harmonic transition-state theory on RPBE//rev-vdW-DF2 gives the reaction SiH3CH3* → CH3* + SiH3* on Si-terminated tetragonal WSi2(112) precovered with 4.0 N(CH3)2 per nm² (1.24 nm² cell) (remark: the barrier may be too low, as DFT didn't follow the whole path; the reactant is unbound in this method, so this means little) a base-10 logarithm of the forward reaction rate constant in s⁻¹ at 200 °C of -9.5, a base-10 logarithm of the forward reaction rate constant in s⁻¹ at 300 °C of -5.6 and a base-10 logarithm of the forward reaction rate constant in s⁻¹ at 400 °C of -2.8.
harmonic transition-state theory on optB88-vdW//rev-vdW-DF2 gives the reaction SiI3OCH(CH3)2* → SiI2OCH(CH3)2* + I* on Si/Ti-terminated Ti5Si3(0001) (remark: the same calculation in rev-vdW-DF2 missed its lab check on barriers; the program warned about an electronic state; an adsorbate has partly split; it probably has a faster way to split) a base-10 logarithm of the forward reaction rate constant in s⁻¹ at 200 °C of 11.7, a base-10 logarithm of the forward reaction rate constant in s⁻¹ at 300 °C of 11.8 and a base-10 logarithm of the forward reaction rate constant in s⁻¹ at 400 °C of 11.9.
harmonic transition-state theory on r2SCAN+rVV10//rev-vdW-DF2 gives TaBr5(ads) → TaBr4(ads) + Br(ads) on Si-terminated TaSi2(10-12), CH3-precovered at 6.5 nm⁻² (lateral cell area: 1.53 nm²) (remark: the same calculation in rev-vdW-DF2 missed its lab check on clean surfaces' barriers; the surface itself rearranges; the saddle has no imaginary mode on a rigid slab; the layer rearranges into a higher form than its reference, and a lower one may exist; getting through the layer probably has a higher barrier; may be too fast, as any rise to the separated fragments isn't counted) a base-10 logarithm of the forward reaction rate constant in s⁻¹ at 200 °C of 5.9, a base-10 logarithm of the forward reaction rate constant in s⁻¹ at 300 °C of 6.7 and a base-10 logarithm of the forward reaction rate constant in s⁻¹ at 400 °C of 7.2.
harmonic transition-state theory on rev-vdW-DF2 gives the reaction ZrCp2* → Zr(cyclo[CCHCHCHCH])(Cp)* + H* on Al-terminated D023-ZrAl3(110) (remark: this method missed its lab check on barriers) a base-10 logarithm of the forward reaction rate constant in s⁻¹ at 200 °C of 4.1, a base-10 logarithm of the forward reaction rate constant in s⁻¹ at 300 °C of 5.6 and a base-10 logarithm of the forward reaction rate constant in s⁻¹ at 400 °C of 6.6.
harmonic transition-state theory on rev-vdW-DF2 gives the reaction C2H5* → C2H4* + H* on Al-terminated Al3Ta(110) precovered with 4.3 C2H5 per nm² (lateral cell area: 1.4 nm²) (remark: this method missed its lab check on clean surfaces' barriers) a base-10 logarithm of the forward reaction rate constant in s⁻¹ at 200 °C of 2.0, a base-10 logarithm of the forward reaction rate constant in s⁻¹ at 300 °C of 3.8, a base-10 logarithm of the forward reaction rate constant in s⁻¹ at 400 °C of 5.1 and a log10 of the reverse rate constant in s⁻¹ at 300 °C, per site at unit coverages of 3.5.
harmonic transition-state theory on optB88-vdW//rev-vdW-DF2 predicts that the formation of CH3CHOH* and H* from CH3CH2OH* on the Ir(111) slab with EtCp preadsorbed at a surface density of 1.9 nm⁻² (lateral cell area: 1.61 nm²) (remark: the same calculation in rev-vdW-DF2 missed its lab check on clean surfaces' barriers) has a base-10 logarithm of the forward reaction rate constant in s⁻¹ at 200 °C of 4.9, a base-10 logarithm of the forward reaction rate constant in s⁻¹ at 300 °C of 6.2, a base-10 logarithm of the forward reaction rate constant in s⁻¹ at 400 °C of 7.1 and a log10 of the reverse rate constant in s⁻¹ at 300 °C, per site at unit coverages of 7.4.
harmonic transition-state theory on rev-vdW-DF2 gives the reaction Al(dmap)(CH3)2* → Al(dmap)(CH3)* + CH3* on Al-terminated NiAl(100) (dmap: 1-dimethylamino-2-propoxide) (remark: this method missed its lab check on barriers; no saddle, as the path falls straight to the products) a base-10 logarithm of the forward reaction rate constant in s⁻¹ at 200 °C of 12.7, a base-10 logarithm of the forward reaction rate constant in s⁻¹ at 300 °C of 12.7, a base-10 logarithm of the forward reaction rate constant in s⁻¹ at 400 °C of 12.7, a log10 of the reverse rate constant in s⁻¹ at 300 °C, per site at unit coverages of 7.5 and a log10 of the reaction probability per incident gas molecule at 300 °C of 0.0.
harmonic transition-state theory on RPBE//rev-vdW-DF2 predicts that *CH3CH2I → *CH2CH2I + *H on CH2CHCHCH2*-precovered Mo(110), 1.8 CH2CHCHCH2* nm⁻² (lateral cell area: 1.12 nm²) (remark: the layer has a lower arrangement that the search missed; the saddle is mainly another motion than the bond's breaking; further bonds break past the saddle) has a base-10 logarithm of the forward reaction rate constant in s⁻¹ at 200 °C of 10.4, a base-10 logarithm of the forward reaction rate constant in s⁻¹ at 300 °C of 10.9 and a base-10 logarithm of the forward reaction rate constant in s⁻¹ at 400 °C of 11.2.